* CdMg₃O₈Zn₄ (P3m1, No. 156): CAM-B3LYP theoretical largest gap near E_F 5.134 eV, theoretical HOMO-LUMO gap 5.134 eV